amorphous In-Ga-O with In:Ga = 1:5, Ga atom (bonded to 4 O; 3.61 Å from the defect) at an O vacancy (charge 0; the missing O was bonded to 3 Ga; nearest metals Ga at 1.5 Å, Ga at 1.7 Å, Ga at 1.9 Å, Ga at 3.6 Å and Ga at 3.6 Å) by r2SCAN meta-GGA (remark: not checked against measurements; a learned potential made the glass; with the core hole its sign may differ) -> Ga 1s BE shift (initial state only) vs. mean Ga BE of the defect-free film 0.07 eV, initial-state Ga 1s core-level shift (CLS) from the same atom's binding energy in the pristine structure 0.30 eV
amorphous Ga-Zn-O with Ga:Zn = 1:1, Ga atom (with a share of the trapped electrons; neighbours O at 1.87, 1.90 and 1.99 Å; nearest metal Ga at 2.46 Å; 4.18 Å from the defect) at interstitial H (charge -1; as a hydroxyl; nearest metals Zn at 2.4 Å, Zn at 2.5 Å, Ga at 2.6 Å, Ga at 2.8 Å and Zn at 3.0 Å) by r2SCAN meta-GGA (remark: not checked against measurements; a learned potential made the glass; metals trap two of the electrons; includes a lasting rearrangement of the glass; without the cell's charged background, about 0.2 eV higher per unit of positive charge; with the core hole its sign may differ) -> Ga 1s BE shift (initial state only) vs. mean Ga BE of the defect-free film -0.13 eV, initial-state Ga 1s core-level shift (CLS) from the same atom's binding energy in the pristine structure -0.10 eV
amorphous In-Ga-O with In:Ga = 1:2, Ga atom (bonded to 4 O and 1 H; to 4 O without the defect; 1.89 Å from the defect) at an O vacancy holding one H (charge +1; as H on metal; the missing O was bonded to 3 Ga; nearest metals Ga at 1.9 Å, Ga at 1.9 Å, Ga at 2.6 Å, In at 3.2 Å and Ga at 3.3 Å) by r2SCAN meta-GGA (remark: not checked against measurements; a learned potential made the glass; without the cell's charged background, about 0.2 eV higher per unit of positive charge; with the core hole its sign may differ) -> Ga 1s BE shift (initial state only) vs. mean Ga BE of the defect-free film 0.02 eV, initial-state Ga 1s core-level shift (CLS) from the same atom's binding energy in the pristine structure 0.03 eV
amorphous In-Ga-O with In:Ga = 1:1, Ga atom (with a share of the trapped electrons; neighbours O at 1.88, 1.96, 2.00 and 2.22 Å; nearest metal In at 2.86 Å; 1.57 Å from the defect) at an O vacancy with one H 2.1 Å away (charge -1; as H on metal; the missing O was bonded to 2 In and 1 Ga; the metals nearest to the vacant site are Ga at 1.6 Å, In at 2.0 Å, In at 2.2 Å, In at 3.7 Å and Ga at 3.7 Å) by r2SCAN meta-GGA (remark: not checked against measurements; a learned potential made the glass; it may ionize in a larger cell; metals trap two of the electrons, and in HSE06 such forms are almost never as stable as charge +1; without the cell's charged background, about 0.2 eV higher per unit of positive charge; with the core hole its sign may differ) -> Ga 1s BE shift (initial state only) vs. mean Ga BE of the defect-free film -0.19 eV, initial-state Ga 1s core-level shift (CLS) from the same atom's binding energy in the pristine structure -0.11 eV
amorphous Ga-Zn-O with Ga:Zn = 1:5, Ga atom (with a share of the trapped electrons; neighbours O at 1.91, 1.93 and 2.00 Å; nearest metal Zn at 2.60 Å; 1.48 Å from the defect) at an O vacancy (charge 0; the missing O was bonded to 1 Ga and 2 Zn; nearest metals Ga at 1.5 Å, Zn at 1.5 Å, Zn at 2.2 Å, Zn at 3.2 Å and Zn at 3.6 Å) by r2SCAN meta-GGA (remark: not checked against measurements; a learned potential made the glass; with the core hole its sign may differ) -> Ga 1s BE shift (initial state only) vs. mean Ga BE of the defect-free film 0.06 eV, initial-state Ga 1s core-level shift (CLS) from the same atom's binding energy in the pristine structure 0.21 eV
amorphous InGaZnO_x (In/Ga/Zn molar ratio 4/2/3), Ga atom (bonded to 4 O; 3.69 Å from the defect) at an O vacancy (charge 0; the missing O was bonded to 2 In and 2 Zn; nearest metals Zn at 1.8 Å, In at 1.9 Å, Zn at 2.1 Å, In at 2.4 Å and Ga at 3.4 Å) by r2SCAN meta-GGA (remark: not checked against measurements; a learned potential made the glass; with the core hole its sign may differ) -> Ga 1s BE shift (initial state only) vs. mean Ga BE of the defect-free film -0.47 eV, initial-state Ga 1s core-level shift (CLS) from the same atom's binding energy in the pristine structure 0.15 eV
amorphous Ga$_2$O$_3$, Ga atom (bonded to 5 O; 2.42 Å from the defect) at interstitial H (charge -1; as a hydroxyl; nearest metals Ga at 2.4 Å, Ga at 2.4 Å, Ga at 2.9 Å, Ga at 3.3 Å and Ga at 3.4 Å) by r2SCAN meta-GGA (remark: not checked against measurements; a learned potential made the glass; metals trap two of the electrons; includes a lasting rearrangement of the glass; without the cell's charged background, about 0.2 eV higher per unit of positive charge; with the core hole its sign may differ) -> Ga 1s BE shift (initial state only) vs. mean Ga BE of the defect-free film 0.12 eV, initial-state Ga 1s core-level shift (CLS) from the same atom's binding energy in the pristine structure 0.19 eV
amorphous InGaZnO_x (In/Ga/Zn molar ratio 1/4/1), Ga atom (bonded to 5 O; 3.61 Å from the defect) at interstitial H (charge +1; as a hydroxyl; nearest metals Ga at 2.4 Å, Zn at 2.5 Å, Ga at 3.1 Å, Ga at 3.2 Å and Ga at 3.3 Å) by r2SCAN meta-GGA (remark: not checked against measurements; a learned potential made the glass; includes a lasting rearrangement of the glass; without the cell's charged background, about 0.2 eV higher per unit of positive charge; with the core hole its sign may differ) -> Ga 1s BE shift (initial state only) vs. mean Ga BE of the defect-free film 0.20 eV, initial-state Ga 1s core-level shift (CLS) from the same atom's binding energy in the pristine structure 0.16 eV
amorphous InGaZnO_x (In/Ga/Zn molar ratio 2/3/1), Ga atom (bonded to 5 O; 3.62 Å from the defect) (the lower in shift of 2 such) at an O vacancy (charge 0; the missing O was bonded to 1 In and 2 Ga; nearest metals In at 1.3 Å, Ga at 1.8 Å, Ga at 2.4 Å, In at 3.3 Å and Zn at 3.5 Å) by r2SCAN meta-GGA (remark: not checked against measurements; a learned potential made the glass; with the core hole its sign may differ) -> Ga 1s BE shift (initial state only) vs. mean Ga BE of the defect-free film -0.08 eV, initial-state Ga 1s core-level shift (CLS) from the same atom's binding energy in the pristine structure 0.09 eV
non-crystalline InGaZnO$_4$ formed by cooling at 3 kelvin per picosecond, Ga atom (bonded to 4 O; 3.79 Å from the defect) at interstitial H (charge +1; as a hydroxyl; nearest metals Ga at 2.5 Å, In at 2.7 Å, Ga at 2.9 Å, In at 3.1 Å and Zn at 3.1 Å) by r2SCAN meta-GGA (remark: not checked against measurements; a learned potential made the glass; without the cell's charged background, about 0.2 eV higher per unit of positive charge; with the core hole its sign may differ) -> Ga 1s BE shift (initial state only) vs. mean Ga BE of the defect-free film 0.04 eV, initial-state Ga 1s core-level shift (CLS) from the same atom's binding energy in the pristine structure 0.13 eV
amorphous Ga-Zn-O with Ga:Zn = 5:1, Ga atom (bonded to 4 O; 3.88 Å from the defect) at an O vacancy (charge +2; the missing O was bonded to 2 Ga and 1 Zn; nearest metals Ga at 2.0 Å, Ga at 2.1 Å, Zn at 2.5 Å, Ga at 3.6 Å and Zn at 3.7 Å) by r2SCAN meta-GGA (remark: not checked against measurements; a learned potential made the glass; without the cell's charged background, about 0.2 eV higher per unit of positive charge; with the core hole its sign may differ) -> Ga 1s BE shift (initial state only) vs. mean Ga BE of the defect-free film 0.27 eV, initial-state Ga 1s core-level shift (CLS) from the same atom's binding energy in the pristine structure 0.29 eV
amorphous InGaZnO_x (In/Ga/Zn molar ratio 2/1/2), Ga atom (bonded to 4 O; 2.67 Å from the defect) at an O vacancy with one H 3.5 Å away (charge -1; as H on metal; the missing O was bonded to 2 In and 1 Zn; the metals nearest to the vacant site are In at 1.6 Å, Zn at 1.7 Å, Zn at 1.8 Å, In at 3.6 Å and Zn at 4.0 Å) by r2SCAN meta-GGA (remark: not checked against measurements; a learned potential made the glass; metals trap two of the electrons, and in HSE06 such forms are almost never as stable as charge +1; without the cell's charged background, about 0.2 eV higher per unit of positive charge; with the core hole its sign may differ) -> Ga 1s BE shift (initial state only) vs. mean Ga BE of the defect-free film 0.04 eV, initial-state Ga 1s core-level shift (CLS) from the same atom's binding energy in the pristine structure -0.05 eV
amorphous Ga-Zn oxide (Ga:Zn = 2:1), Ga atom (bonded to 4 O; 2.99 Å from the defect) at interstitial H (charge -1; as a hydroxyl; nearest metals Ga at 2.5 Å, Zn at 2.5 Å, Zn at 2.5 Å, Ga at 3.0 Å and Ga at 3.0 Å) by r2SCAN meta-GGA (remark: not checked against measurements; a learned potential made the glass; metals trap two of the electrons; includes a lasting rearrangement of the glass; without the cell's charged background, about 0.2 eV higher per unit of positive charge; with the core hole its sign may differ) -> Ga 1s BE shift (initial state only) vs. mean Ga BE of the defect-free film -0.32 eV, initial-state Ga 1s core-level shift (CLS) from the same atom's binding energy in the pristine structure 0.03 eV
amorphous InGaZnO_x (In/Ga/Zn molar ratio 1/3/6), Ga atom (bonded to 4 O; 2.89 Å from the defect) at an O vacancy holding two H (charge +2; as one H on metal and a hydroxyl; the missing O was bonded to 2 Ga and 1 Zn; nearest metals Ga at 1.8 Å, Ga at 1.9 Å, Zn at 2.6 Å, Zn at 3.2 Å and Ga at 3.4 Å) by r2SCAN meta-GGA (remark: not checked against measurements; a learned potential made the glass; without the cell's charged background, about 0.2 eV higher per unit of positive charge; with the core hole its sign may differ) -> Ga 1s BE shift (initial state only) vs. mean Ga BE of the defect-free film -0.31 eV, initial-state Ga 1s core-level shift (CLS) from the same atom's binding energy in the pristine structure 0.22 eV